formula	space group	case	method	remark	result
(11-20)-oriented rhombohedral RbNaHg2Br6 surface	R-3, rhombohedral	10.7 Å film	HSE12s+SOC	doubtful: the cells may differ in a second way, such as a distortion that only some of them made, so their differences needn't come from the stated change	calculated min. direct gap 3.835 eV
orthorhombic molybdenum diphosphide (MoP2)	Cmc21, orthorhombic	Br_P center (4-fold site), 1 in 24	OFR2	doubtful: it includes the strain energy of another functional's geometry	ΔE_sub 2.10 eV